| crystal | case | method | remark | result |
|---|---|---|---|---|
| clean AlN(10-10) surface | ordered monolayer of the thiol C11H25NS (R-SH → RS* + H*, R = 11-aminoundecyl, H* on a surface anion) | r²SCAN+rVV10 on rev-vdW-DF2 geometries | not checked against measurements; a small difference, which magnifies errors | grafting energy per additional molecule between grafting densities of 2.59 and 3.24 nm⁻² (negative = favourable) -4.0 eV; grafting energy per additional molecule between grafting densities of 3.24 and 4.32 nm⁻² (negative = favourable) -4.2 eV |
| clean RuAl(110) surface | ordered monolayer of the alkyne C10H18 (R-C≡CH → RCC* + ½ H2, R = octyl) | optB88-vdW on rev-vdW-DF2 geometries | not checked against measurements; r2SCAN+rVV10's magnetism here may be an artefact; a small difference, which magnifies errors | grafting energy per additional molecule between grafting densities of 3.19 and 3.99 nm⁻² (negative = favourable) -3.8 eV; grafting energy per additional molecule between grafting densities of 3.99 and 5.32 nm⁻² (negative = favourable) -2.3 eV |
| bare Cu(100) substrate | ordered monolayer of the phosphonic acid C6H6F9O3P (R-PO(OH)2 → RPO3H* + ½ H2, R = 1H,1H,2H,2H-perfluorohexyl) | optB88-vdW on rev-vdW-DF2 geometries | not checked against measurements; a small difference, which magnifies errors | grafting energy per additional molecule between grafting densities of 2.25 and 2.63 nm⁻² (negative = favourable) -2.6 eV; grafting energy per additional molecule between grafting densities of 2.63 and 3.16 nm⁻² (negative = favourable) -2.4 eV |
| bare rutile TiO2(110) | ordered monolayer of the carboxylic acid C5H10O2 (R-COOH → RCOO* + H*, R = butyl, H* on a surface anion) | BEEF-vdW on rev-vdW-DF2 geometries | not checked against measurements; sensitive to the slab's thickness; a small difference, which magnifies errors; at one density or more, not every molecule is bonded to the surface; at one density or more, protons moved, so the layer isn't quite the equation's product | grafting energy per additional molecule between grafting densities of 3.49 and 5.23 nm⁻² (negative = favourable) -0.7 eV |